DFT results

binary-encounter-Bethe (BEB) theory on Hartree-Fock orbitals with an ωB97M-V threshold predicts that gaseous Al(NH2)3 (name: triamidoaluminium) (remark: not checked against measurements) has a total EI cross section (10 eV) of 0.195 Å², a total EI cross section (12 eV) of 0.839 Å², a total EI cross section (15 eV) of 1.96 Å², a total EI cross section (20 eV) of 4.20 Å², a total EI cross section (30 eV) of 7.45 Å² and a total EI cross section (50 eV) of 10.2 Å². binary-encounter-Bethe (BEB) theory on Hartree-Fock orbitals with an ωB97M-V threshold predicts that gaseous TeMe(NCO) (name: (isocyanato)(methyl)tellurium) (remark: not checked against measurements) has a total EI cross section (10 eV) of 0.493 Å², a total EI cross section (12 eV) of 1.12 Å², a total EI cross section (15 eV) of 2.33 Å², a total EI cross section (20 eV) of 4.59 Å², a total EI cross section (30 eV) of 8.11 Å² and a total EI cross section (50 eV) of 11.0 Å². binary-encounter-Bethe (BEB) theory on Hartree-Fock orbitals with an ωB97M-V threshold predicts that gaseous SnMeBr2 (name: dibromo(methyl)tin) (remark: not checked against measurements) has a total EI cross section (10 eV) of 0.213 Å², a total EI cross section (12 eV) of 0.855 Å², a total EI cross section (15 eV) of 3.23 Å², a total EI cross section (20 eV) of 6.98 Å², a total EI cross section (30 eV) of 11.5 Å² and a total EI cross section (50 eV) of 14.5 Å². binary-encounter-Bethe (BEB) theory on Hartree-Fock orbitals with an ωB97M-V threshold gives gaseous GaMe2(OAc) (name: (acetato)dimethylgallium) (remark: not checked against measurements) a total EI cross section (10 eV) of 0.00719 Å², a total EI cross section (12 eV) of 0.267 Å², a total EI cross section (15 eV) of 1.12 Å², a total EI cross section (20 eV) of 4.23 Å², a total EI cross section (30 eV) of 9.16 Å² and a total EI cross section (50 eV) of 13.7 Å².